NiIr$_{3}$B$_{3}$ (R$\bar{3}$)
functional: r2SCAN
average Bader charge of Ni: 0.28 e
average Bader charge of Ir: -0.32 e
average Bader charge of B: 0.23 e

NaCa4F10 (C2/m)
functional: r2SCAN
average Bader charge of Na: 0.90 e
average Bader charge of Ca: 1.70 e
average Bader charge of F: -0.77 e

Ti$_{3}$Ni$_{2}$Al (Pmc2$_{1}$)
functional: r2SCAN
average Bader charge of Ti: 1.16 e
average Bader charge of Ni: -2.06 e
average Bader charge of Al: 0.64 e

Bi$_{2}$Mg$_{4}$O$_{9}$ (P$\bar{3}$c1)
functional: r2SCAN
average Bader charge of Bi: 2.54 e
average Bader charge of Mg: 1.76 e
average Bader charge of O: -1.35 e

HfTiSe4 (P2/m)
functional: r2SCAN+rVV10
average Bader charge of Hf: 2.05 e
average Bader charge of Ti: 1.74 e
average Bader charge of Se: -0.95 e

FeCoPd$_{3}$ (P2$_{1}$/m)
functional: r2SCAN
average Bader charge of Fe: 0.75 e
average Bader charge of Co: 0.34 e
average Bader charge of Pd: -0.36 e

Au$_{3}$Se$_{5}$ (P1)
functional: r2SCAN+rVV10
average Bader charge of Au: 0.11 e
average Bader charge of Se: -0.07 e

La$_{2}$ScRh$_{4}$Si$_{3}$ (P$\bar{4}$m2)
functional: r2SCAN
average Bader charge of La: 1.53 e
average Bader charge of Sc: 1.46 e
average Bader charge of Rh: -1.18 e
average Bader charge of Si: 0.06 e

C$_{24}$H$_{32}$N$_{6}$O$_{2}$S$_{4}$ (P$\bar{1}$)
functional: r2SCAN+rVV10
average Bader charge of C: 0.21 e
average Bader charge of H: 0.09 e
average Bader charge of O: -1.26 e
average Bader charge of N: -0.98 e
average Bader charge of S: 0.11 e

Ca$_{3}$Ni$_{2}$Zn$_{2}$As$_{4}$ (P$\bar{3}$m1)
functional: r2SCAN
average Bader charge of Ca: 1.43 e
average Bader charge of Ni: -0.30 e
average Bader charge of Zn: 0.56 e
average Bader charge of As: -1.20 e

Y$_{2}$CrPt$_{3}$Ge$_{4}$ (P$\bar{4}$m2)
functional: r2SCAN
average Bader charge of Y: 1.81 e
average Bader charge of Cr: 0.72 e
average Bader charge of Pt: -1.41 e
average Bader charge of Ge: -0.03 e

Pt3Ag (R-3m)
functional: r2SCAN
average Bader charge of Pt: -0.07 e
average Bader charge of Ag: 0.21 e